Computed values

crystal, space group, system, experiment, method, remark, result
Ca2CuGeNi3Si, P3m1, "superlattice, 1/1 stacking", -, HSE06 hybrid DFT, -, calculated energy gap 0.0 eV
GeNa2O3, Cmc2_1, -, -, SOGGA, -, electron band mass 0.42 mₑ
Ga2LaMn2Sm, P4mm, "superlattice, 1/1 stacking", -, SevenNet-l3i5 (machine-learned potential), -, bulk elastic modulus 44 GPa
Ge4NiPt, P2_12_12, "superlattice, 2/2 stacking", -, HSE06 hybrid DFT, -, calculated energy gap 0.0 eV
C2InLu6Pb, P4/mmm, "superlattice, 2/2 stacking", -, r2SCAN meta-GGA, -, density 10.72 g/cm³; average nearest-neighbor distance ⟨dNN⟩ 2.569 angstrom; lattice parameter along the a axis 4.765 angstrom; c-axis lattice parameter 19.05 angstrom; Pb–neighbour distance averaged over the 12 closest atoms 3.381 angstrom; In–neighbour distance averaged over the 12 closest atoms 3.357 angstrom
Ge2HfNi2Si2Zr, Pmm2, "superlattice, 1/1 stacking", -, HSE12, -, calculated energy gap 0.0 eV
Pd2Pt2SiGe, P3m1, 2 + 2 superlattice, -, OFR2, -, DOS near EF (about ±0.4 eV) 0.315 states/eV per atom
L10 CoNi, -, "superlattice, 1/1 stacking", "CoNi (Fm-3m): ordered moment = 1.8 μB (for Co, neutron diffraction)", HSEsol, -, DOS near EF (about ±0.4 eV) 0.344 states/eV per atom; spin polarization near the Fermi level -44.26 %; maximum site-projected spin moment 2.007 Bohr magnetons
Bi2O8TaV, P2/c, "superlattice, 2/2 stacking", -, DFT (PBEsol), -, calculated energy gap 2.6 eV
CNb2Si, P6_3/mmc, -, -, MACE-MPA-0 (machine-learned potential), -, E_f -0.6 eV atom⁻¹
xenotime-type AsDyO4, -, -, -, HSE06 hybrid DFT, -, magnetic moment 0.8 μB/atom
CrAs2, P63/mmc, -, -, r2SCAN meta-GGA, -, calculated energy gap 0.0 eV
Ta4VW, Pmmm, "superlattice, 2/2 stacking", -, DFT (PBEsol), -, mean atomic volume 17 Å3/atom
BaCsSb, P6_3/mmc, -, -, HSE06 hybrid DFT, -, c44 18.54 GPa; ν (Hill average) 0.219; polycrystalline P-wave velocity 2.871 km/s; polycrystalline shear wave velocity 1.722 km/s; θD from elastic constants 162.6 K
GeNiPdPt2Si, P3m1, "superlattice, 2/2 stacking", -, BEEF-vdW, -, DOS near EF (about ±0.4 eV) 0.332 states/eV per atom
GeLi2Te3, Imm2, -, -, PET-OMAD-S+D3(BJ) (machine-learned potential), -, E_f -0.4 eV atom⁻¹
MoRuSi, P-6m2, -, -, PET-OMat-S (machine-learned potential), -, mean atomic volume 14 Å3/atom
Co2AlGaGe2, P21/c, 2 + 2 superlattice, -, PET-OMat-S (machine-learned potential), -, mean atomic volume 15 Å3/atom
Mg2TaPd3, P4/mmm, -, -, HSE06 hybrid DFT, -, calculated energy gap 0.0 eV
Co2CuSn, P4/mmm, -, -, SevenNet-l3i5 (machine-learned potential), -, Hill shear modulus 57.61 GPa; polycrystalline Young's modulus (Hill) 153.7 GPa; c11 221.0 GPa; c12 130.8 GPa; c13 131.0 GPa; c33 176.0 GPa
Co4Ag2AlSn, P4/mmm, 1 + 1 superlattice, -, DFT-LDA, doubtful, c44 133.4 GPa; MCA energy (positive for easy-axis anisotropy) 0.004 meV atom⁻¹; K_MCA (> 0 for an easy axis) 0.049 MJ/m³; orbital magnetic moment of the most magnetic element 0.043 Bohr magnetons; ν (Hill average) 0.383; polycrystalline P-wave velocity 5.022 km/s
BaCs2Sb2Sr, Pmma, "superlattice, 2/2 stacking", -, r2SCAN meta-GGA, -, hole conductivity effective mass (directional harmonic mean) 1.430 mₑ
ordered Mg0.5Cd0.5S, I-42d, -, -, r2SCAN meta-GGA, -, E_f -1.2 eV atom⁻¹
AsBiGe2Se2, Cm, "superlattice, 1/1 stacking", -, HSE06+D3(BJ), doubtful, calculated energy gap 0.4 eV
CoNiSi3V, R3m, -, -, SevenNet-l3i5 (machine-learned potential), -, Hill shear modulus 34.83 GPa; polycrystalline Young's modulus (Hill) 98.86 GPa; c11 247.3 GPa; c12 182.8 GPa; c13 172.6 GPa; c33 283.8 GPa
ScInAl2Sb4, P3m1, 1 + 1 superlattice, -, SevenNet-0 (machine-learned potential), -, E_f -0.2 eV atom⁻¹
HfTiTe4, C2/m, -, -, rev-vdW-DF2, -, E_f -0.8 eV atom⁻¹
AgSb, Pmma, -, -, rSCAN, doubtful, reflectance at 589 nm 75.42 %; refractive index n (λ = 589 nm) 2.015; k at 589 nm 4.869
AgInS2, R-3m, -, "AgInS2 (chalcopyrite, I-42d): bulk modulus = 54.1 GPa", WC, -, bulk elastic modulus 82 GPa
FeHf2Ni2RuV2, Pmm2, "superlattice, 1/1 stacking", -, DFT (PBEsol), -, DOS near EF (about ±0.4 eV) 1.056 states/eV per atom
AuPbSnSr, Amm2, "superlattice, 1/1 stacking", -, N12, doubtful: it relaxed to a cell whose proportions differ from the given one's by over 8%, E_f -0.3 eV atom⁻¹
AgInSSe, R3m, "superlattice, 1/1 stacking", -, DFT (PBEsol), -, E_f -0.4 eV atom⁻¹